Calculated properties

Task: estimate the DFT (LDA) result for intermetallic Sn5Ga3 [R-3m, rhombohedral].
Answer: atomic volume 23 Å^3/atom

Task: estimate the DFT-PBE result for Li8SnO6 [R-3] (remark: doubtful).
Answer: directionally averaged hole effective mass (harmonic mean) 2.007 m_e

Task: estimate the DFT-PBEsol result for Al6P5As [Pm, monoclinic].
Answer: directionally averaged hole effective mass (harmonic mean) 0.330 m_e

Q: What does DFT-r2SCAN give for an atomically thin sheet of NbSSe (under an in-plane biaxial strain of +2%)?
A: The lowest ω_opt(Γ) (< 0 if imaginary) is 149.5 cm-1.

Task: estimate the DFT-PBEsol result for an atomically thin sheet of GaAlTl2Se2Te2.
Answer: directionally averaged hole effective mass (harmonic mean) 0.227 m_e

Q: What does WC give for the gallium germanide Ga3Ge [Pm-3m, cubic] (remark: doubtful)?
A: The DOS near EF (about ±0.2 eV) is 0.350 states/eV per atom and the average vF is 11.65 10⁵ m/s.

Task: estimate the AM05 result for the cadmium copper oxide CdCu3O4 [P3m1, trigonal].
Answer: DOS near EF (about ±0.2 eV) 1.000 states/eV per atom

Q: What does DFT-r2SCAN give for intermetallic NbMo3 [Cmmm, orthorhombic] (-1% [010] uniaxial strain)?
A: The DOS near EF (about ±0.2 eV) is 0.476 states/eV per atom, the average vF is 7.399 10⁵ m/s, the elastic strain energy is 1.417 meV per atom and the σ (uniaxial, tension positive) is -2.716 GPa.

Q: What does DFT-PBE give for Ni4SiGe3 [Pm] (-1% biaxial strain in the (001) plane)?
A: The DOS near EF (about ±0.2 eV) is 0.302 states/eV per atom and the average in-plane stress (tensile positive) is -2.555 GPa.

Q: What does DFT-r2SCAN give for ZrSi3O8 [P-4m2, tetragonal]?
A: The atomic volume is 20 Å^3/atom.

Q: What does HSE06@PBE give for ordered Hf0.5Zr0.5O2 [P-4m2, tetragonal] ((001) biaxial strain, ε = +3.6%)?
A: The calculated energy band gap is 5.5 eV.

Task: estimate the DFT-PBE result for an atomically thin sheet of CrSSe (fixed VSSe cell) (remark: doubtful).
Answer: electron work function 5.3 eV

Task: estimate the revTPSS result for YGa5N6 [P-3m1] (remark: doubtful).
Answer: directionally averaged hole effective mass (harmonic mean) 1.004 m_e

Q: What does PBE0 give for the yttrium scandium indium nitride YScInN3 [P3m1, trigonal] ((10-10) biaxial strain, ε = -1.6%)?
A: The calculated lowest direct bandgap is 3.857 eV.

Task: estimate the DFT-r2SCAN result for LaAgO3 [Pm-3m] (at 15 GPa).
Answer: atomic volume 12 Å^3/atom

Q: What does GFN1-xTB (tight binding) give for ordered Ge0.25Si0.75 [R-3m, rhombohedral]?
A: The atomic volume is 24 Å^3/atom.

Q: What does SCAN give for intermetallic TaMoCo2 [Cmmm, orthorhombic]?
A: The DOS near EF (about ±0.2 eV) is 0.825 states/eV per atom and the average vF is 4.404 10⁵ m/s.

Q: What does RPBE give for intermetallic PdNiAg2 [Pmmm, orthorhombic] ((010) biaxial strain, ε = +1.6%)?
A: The total magnetic moment per atom is 0.1 μB/atom.

Task: estimate the PBE+U result for Sr4Mg3NiF16 [Cm].
Answer: total magnetic moment per atom 0.1 μB/atom

Q: What does DFT-PBEsol give for the molybdenum vanadium oxide MoV3O8 [C2/m, monoclinic]?
A: The lowest ω_opt(Γ) (< 0 if imaginary) is -132.4 cm-1.

Task: estimate the DFT-PBE result for Mg2C2O3Se3 [C2, monoclinic] (fixed Mg2C2O3S3 cell).
Answer: directionally averaged hole effective mass (harmonic mean) 0.902 m_e

Task: estimate the PET-OMat-S (machine-learned potential) result for ordered ZnS0.5Se0.5 [P3m1, trigonal] ((0001) biaxial strain, ε = +3%).
Answer: elastic strain energy 14.95 meV per atom and average in-plane stress (tensile positive) 3.473 GPa

Q: What does DFT-PBEsol give for Ga3AlN4 [Cm] (+2% biaxial strain in the (001) plane, other dimensions held)?
A: The calculated energy band gap is 1.9 eV.
As measured, Al0.25Ga0.75N (alloy) has an optical gap of 4.2 eV (film, nanostructure, 10 K, approximate absorption edge, waveguide layer in GaN quantum dot heterostructure, photoluminescence excitation).

Task: estimate the DFT-PBEsol result for Zr2NbN3 [P-6].
Answer: atomic volume 12 Å^3/atom